According to HSE06, the (010) surface of MnSnSb2O8 in Cmmm (3.4 Å film) (remark: not the ground state; doubtful: it includes the strain energy of another functional's geometry) has a surface energy γ of 0.9 J m-2. At the LDA level, an antimony atom occupying a copper lattice site (Sb_Cu) in L21 AlCu2Ti (1 in 16) shows a density of states within about 0.4 eV of the Fermi energy of 0.531 states/eV per atom. At the r2SCAN level, MnNiS4 (manganese nickel sulfide) in C2/m, #12 (remark: doubtful: it includes the strain energy of another functional's geometry) shows a ΔE_f of -0.5 eV per atom. According to SevenNet-0 (machine-learned potential), strontium zirconium trioxide (SrZrO3) in Pmc21, #26 has a ΔE_f of -3.3 eV per atom. In experiments on SrZrO3 (Pnma), the formation enthalpy is -422.6 kcal/mol, or -3.665 eV/atom (298 K).